With a mean-field microkinetic model on RPBE//rev-vdW-DF2 (worse than guessing on published processes), we obtain for the CpMo(CO)2NO/O3 thermal ALD process for Mo on Mo(111) (doses: 10 Pa for 2 s then 100 Pa for 10 s, with 5 s purges) (remark: this model missed its lab check; the growth of metal is probably false, as such processes give oxides; the precursor already loosens a ligand as it lands; the model has no sink for the precursor's carbon, so any that stays limits growth; saturation is unsure, as dense layers rebuild the surface; self-limited growth) a net GPC (Mo, 400 °C) of 0.17 atoms/nm².

Calculations on interfacial Mo at coincident Ru(0001)/TiN(001) (solute in place of Ru, 1.0 Å away from the interface plane, areal density one solute per 1.01 nm², 16:11 cell matching, rotation angle 4.3°, TiN in-plane strains of 3.1% and -0.2%) with r²SCAN (remark: not checked against measurements; an idealized interface, with no sites tried inside the TiN) yield a segregation energy relative to a substitutional site in bulk Ru (negative = favorable segregation) of -0.26 eV.